crystal & space group & system & theory & result \\
\hline
Pb5Sn3 & R3m & - & r²SCAN & lowest optical phonon frequency at Γ (imaginary shown as negative) 17.32 cm-1 \\
Na$_{4}$Au$_{2}$PSb & Amm2, orthorhombic & - & PBEsol & lowest optical phonon frequency at Γ (imaginary shown as negative) 45.37 cm-1 \\
Cu$_{2}$ZnSiS$_{3}$Te & Cm, monoclinic & - & PBEsol & lowest optical phonon frequency at Γ (imaginary shown as negative) 69.61 cm-1 \\
Ca$_{2}$HfTiSb$_{4}$ & P2/m, monoclinic & - & PBEsol & lowest optical phonon frequency at Γ (imaginary shown as negative) 51.66 cm-1 \\
FeCoNi$_{2}$ & P4/mmm, tetragonal & +2% (001) biaxial strain & r²SCAN & lowest optical phonon frequency at Γ (imaginary shown as negative) 196.8 cm-1 \\
Co2Ga3 & P-3m1 & - & r²SCAN & lowest optical phonon frequency at Γ (imaginary shown as negative) 137.4 cm-1 \\
Sc$_{4}$Te$_{3}$ & R-3m, rhombohedral & keeping the Sc$_{4}$Se$_{3}$ lattice & r2SCAN+rVV10 & lowest optical phonon frequency at Γ (imaginary shown as negative) 82.44 cm-1 \\
Ti$_{2}$CoH$_{2}$ & I4/mmm, tetragonal & - & PBEsol & lowest optical phonon frequency at Γ (imaginary shown as negative) 193.4 cm-1 \\
Nb2Ti3Mn & R-3m & - & PBEsol & lowest optical phonon frequency at Γ (imaginary shown as negative) 104.0 cm-1 \\
Na$_{4}$LiI$_{5}$ & Immm, orthorhombic & - & PET-OMat-S (machine-learned potential) & lowest optical phonon frequency at Γ (imaginary shown as negative) -98.90 cm-1 \\
BeSnPAs & I212121 & - & PBEsol & lowest optical phonon frequency at Γ (imaginary shown as negative) 85.19 cm-1; lattice thermal conductivity (κ$_{xx}$ + κ$_{yy}$ + κ$_{zz}$)/3 at room temperature 22.43 W/m-K; Tr(κ$_{L}$)/3 at room temperature with zero isotopic mass variance 24.00 W/m-K \\
β-C$_{2}$H$_{2}$O$_{4}$ & - & external pressure of 2 GPa & HSE06+D3(BJ) & lowest optical phonon frequency at Γ (imaginary shown as negative) 78.74 cm-1 \\
YCo$_{4}$Ga & F-43m, cubic & - & r²SCAN & lowest optical phonon frequency at Γ (imaginary shown as negative) 104.2 cm-1 \\
Ba2Lu2Ag2SeS5 & Cm & - & MACE-MPA-0 (machine-learned potential) & lowest optical phonon frequency at Γ (imaginary shown as negative) 11.04 cm-1 \\
InGa5As6 & P3m1 & - & MACE-MPA-0+D3(BJ) (machine-learned potential) & lowest optical phonon frequency at Γ (imaginary shown as negative) 32.35 cm-1 \\
BaSi2 & P4332 & -2.4% biaxial strain in the (001) plane & PBEsol+D3(BJ)-ATM+SOC & lowest optical phonon frequency at Γ (imaginary shown as negative) 61.54 cm-1 \\
MgZnO$_{2}$ & I4$_{1}$/amd, tetragonal & uniaxial strain ε = -1.6% along [001] & PBEsol & lowest optical phonon frequency at Γ (imaginary shown as negative) 157.2 cm-1; lattice thermal conductivity (κ$_{xx}$ + κ$_{yy}$ + κ$_{zz}$)/3 at room temperature 16.10 W/m-K; κ$_{L}$ perpendicular to c at room temperature 16.13 W/m-K; lattice contribution to the c-axis thermal conductivity at room temperature 16.03 W/m-K; Tr(κ$_{L}$)/3 at room temperature with zero isotopic mass variance 16.31 W/m-K \\
MgTe & F-43m & +2.4% biaxial strain in the (001) plane & PBEsol & lowest optical phonon frequency at Γ (imaginary shown as negative) 229.0 cm-1; ⟨ε$_{∞}$⟩ 5.669; zero-frequency electronic refractive index (directional average) 2.381; birefringence Δn (n$_{e}$ − n$_{o}$) -0.021 \\
TaWSi2C4 & P3m1 & - & PBEsol & lowest optical phonon frequency at Γ (imaginary shown as negative) 72.71 cm-1 \\
Sc$_{2}$RuNi & Fm-3m, cubic & - & LDA & lowest optical phonon frequency at Γ (imaginary shown as negative) 164.6 cm-1 \\
Al$_{3}$B$_{3}$As$_{4}$Sb$_{2}$ & P3m1, trigonal & -1.5% (0001) biaxial strain & SevenNet-l3i5+D3(BJ) (machine-learned potential) & lowest optical phonon frequency at Γ (imaginary shown as negative) 32.74 cm-1 \\
CdAl$_{4}$P$_{4}$Se & R3m, rhombohedral & - & r²SCAN & lowest optical phonon frequency at Γ (imaginary shown as negative) 41.92 cm-1; ⟨ε$_{∞}$⟩ 7.206; zero-frequency electronic refractive index (directional average) 2.684; birefringence Δn (n$_{e}$ − n$_{o}$) 0.070 \\
Y$_{2}$CN$_{2}$O$_{2}$ & P6$_{3}$/mmc, hexagonal & +2.25% axial strain along [0001] at fixed cross-section & r²SCAN & lowest optical phonon frequency at Γ (imaginary shown as negative) 32.36 cm-1; ⟨ε$_{∞}$⟩ 3.782; zero-frequency electronic refractive index (directional average) 1.945; birefringence Δn (n$_{e}$ − n$_{o}$) 0.280 \\
HgScAu$_{2}$Si$_{2}$ & P-6m2, hexagonal & - & PET-OMAD-S (machine-learned potential) & lowest optical phonon frequency at Γ (imaginary shown as negative) 68.11 cm-1 \\
SrPd$_{2}$P$_{4}$ & I4/mmm, tetragonal & - & PET-OMat-S (machine-learned potential) & lowest optical phonon frequency at Γ (imaginary shown as negative) 79.62 cm-1 \\
CdAlSiN$_{3}$ & P2$_{1}$, monoclinic & +3% (100) biaxial strain, out-of-plane dimension fixed & HSE06 & lowest optical phonon frequency at Γ (imaginary shown as negative) 106.8 cm-1 \\
HfZrGeP & R3m, rhombohedral & - & PET-OMat-S (machine-learned potential) & lowest optical phonon frequency at Γ (imaginary shown as negative) 123.8 cm-1 \\
LaZn2Al2 & P4/mmm & - & HSE06 & lowest optical phonon frequency at Γ (imaginary shown as negative) 126.4 cm-1 \\
BaCo$_{2}$F$_{6}$ & P-31m, trigonal & - & HSE06 & lowest optical phonon frequency at Γ (imaginary shown as negative) 82.92 cm-1 \\
double perovskite Sr2AlTaO6 & Fm-3m & - & r²SCAN & lowest optical phonon frequency at Γ (imaginary shown as negative) 47.21 cm-1 \\
Ag$_{2}$Al & I4/mmm, tetragonal & - & SevenNet-0 (machine-learned potential) & lowest optical phonon frequency at Γ (imaginary shown as negative) 106.0 cm-1 \\
Fe$_{2}$AlSi$_{2}$ & P-3m1, trigonal & - & PBEsol & lowest optical phonon frequency at Γ (imaginary shown as negative) 170.9 cm-1 \\